β-Si3N4 (P63/m), vacancy of N, charge -2, spin 1/2, on the N site with 3 Si at a mean 1.74 Å, about Cs symmetry, nucleus: N with 3 Si at 1.71 to 1.82 Å, 3.79 Å from the atom with the most spin, mean of 2 alike | HSE | local p-channel spin population (PAW-sphere projection) 0.019 electrons
alpha-quartz silicon dioxide, F–P complex (F_{O}–P_{Si}), charge -1, spin 1/2, about C1 symmetry, nucleus: O with 1 Si at 1.61 Å and 1 P at 1.62 Å, 1.62 Å from the atom with the most spin | HSE (remark: this charge is never the stable one) | local p-channel spin population (PAW-sphere projection) 0.008 electrons
baddeleyite-type hafnium dioxide, P-on-O substitution, charge +2, spin 1/2, on the O site with 3 Hf at a mean 2.08 Å, about C1 symmetry, nucleus: O with 1 P at 1.69 Å and 3 Hf at 2.20 to 2.26 Å, 1.69 Å from the atom with the most spin | HSE (remark: this charge is never the stable one) | local p-channel spin population (PAW-sphere projection) 0.045 electrons
InGaZnO4 (indium gallium zinc oxide) (P2/m), N–vacancy complex (N_{O}–V_{O}), Ga and Zn ordered in rows, charge 0, spin 1/2, on the O site with 2 Ga and 2 Zn at a mean 1.99 Å and the O site with 2 Ga and 2 Zn at a mean 2.03 Å, about C1 symmetry, nucleus: N with 2 Ga at 1.86 to 1.92 Å and 2 Zn at 1.98 to 2.00 Å, part of the defect, 3.77 Å from the atom with the most spin | HSE (remark: this charge is never the stable one) | local p-channel spin population (PAW-sphere projection) 0.037 electrons
sinoite (disilicon dinitride oxide), B-on-Si substitution, charge 0, spin 1/2, about C1 symmetry, nucleus: N with 1 B at 1.56 Å and 2 Si at 1.72 Å, 2.6 Å from the atom with the most spin | HSE | local p-channel spin population (PAW-sphere projection) 0.033 electrons
alpha-aluminium oxide, Zn-on-Al substitution, charge 0, spin 1/2, about C1 symmetry, nucleus: O with 4 Al at 1.86 to 1.99 Å, 2.65 Å from the atom with the most spin | HSE | local p-channel spin population (PAW-sphere projection) 0.036 electrons
bixbyite indium sesquioxide (Ia-3), interstitial N atom, charge +1, spin 1, about C1 symmetry, nucleus: O with 1 N at 1.25 Å and 2 In at 2.19 to 2.36 Å, part of the defect, 1.25 Å from the atom with the most spin | HSE | local p-channel spin population (PAW-sphere projection) 0.507 electrons
BN (boron nitride) (F-43m), B interstitial, charge 0, spin 1/2, about C2v symmetry, nucleus: N with 3 B at 1.28 to 1.43 Å, with the most spin | HSE | local p-channel spin population (PAW-sphere projection) 0.357 electrons
monoclinic gallia, F–N complex (F_{O}–N_{O}), charge +1, spin 1/2, on the O site with 3 Ga at a mean 1.91 Å and the O site with 3 Ga at a mean 1.87 Å, about C1 symmetry, nucleus: N with 3 Ga at 1.89 to 1.93 Å, part of the defect and with the most spin | HSE | local p-channel spin population (PAW-sphere projection) 0.577 electrons
cubic yttrium(III) oxide (Ia-3), N-on-O substitution, charge +3, spin 1, about C1 symmetry, nucleus: N with 1 O at 1.26 Å and 3 Y at 2.45 to 2.72 Å, part of the defect and with the most spin | HSE (remark: this charge is never the stable one) | local p-channel spin population (PAW-sphere projection) 0.860 electrons
GaN (gallium(III) nitride), Ga on the N site, charge +1, spin 3/2, about C3v symmetry, nucleus: N with 4 Ga at 1.92 to 1.96 Å, 3.26 Å from the atom with the most spin, mean of 9 alike | HSE | local p-channel spin population (PAW-sphere projection) 0.047 electrons
wurtzite ZnO (P63mc), N on O's site next to N on O's site, charge -1, spin 1/2, about Cs symmetry, nucleus: O with 4 Zn at 1.97 to 2.00 Å, 3.25 Å from the atom with the most spin, mean of 2 alike | HSE | local p-channel spin population (PAW-sphere projection) 0.013 electrons
HfZrO4 (Pc), F on O's site next to interstitial H, polar orthorhombic phase, Hf and Zr in alternate (001) planes, charge -1, spin 1/2, on the O site with 1 Hf and 2 Zr at a mean 2.11 Å, about C1 symmetry, nucleus: O with 2 Hf at 2.04 to 2.08 Å, 1 Zr at 2.17 Å and 1 H at 2.32 Å, 3.38 Å from the atom with the most spin | HSE (remark: this charge is never the stable one) | local p-channel spin population (PAW-sphere projection) 0.018 electrons
wurtzite AlN (P63mc), O on N's site next to a vacancy of Al, charge 0, spin 1, about Cs symmetry, nucleus: N with 3 Al at 1.82 to 1.83 Å, 3.36 Å from the atom with the most spin | HSE | local p-channel spin population (PAW-sphere projection) 0.165 electrons